Calculated properties

Within r2SCAN, K2NiF4-type MgRb2F4 (I4/mmm) is found to have an elastic constant (C11) of 90.4 GPa, an elastic constant (C12) of 32.2 GPa, an elastic constant (C13) of 25.2 GPa, an elastic constant (C33) of 80.4 GPa, an elastic constant (C44) of 13.3 GPa and an elastic constant (C66) of 39.4 GPa. Ni4Cu4Ga (I4/mmm) was studied in r2SCAN, where its elastic constant (C11) equals 311 GPa, its elastic constant (C12) equals 79.8 GPa, its elastic constant (C13) equals 147 GPa, its elastic constant (C33) equals 245 GPa, its elastic constant (C44) equals 108 GPa and its elastic constant (C66) equals 35.1 GPa. Within r2SCAN+rVV10, monoclinic La6Se5 (C2/m) is found to have an elastic constant (C11) of 105 GPa, an elastic constant (C12) of 37.3 GPa, an elastic constant (C13) of 52.4 GPa, an elastic constant (C22) of 103 GPa, an elastic constant (C23) of 49.7 GPa and an elastic constant (C33) of 89.2 GPa. Within r2SCAN, TaGe (Immm) is found to have an elastic constant (C11) of 215 GPa, an elastic constant (C12) of 91.5 GPa, an elastic constant (C13) of 117 GPa, an elastic constant (C22) of 297 GPa, an elastic constant (C23) of 144 GPa and an elastic constant (C33) of 406 GPa.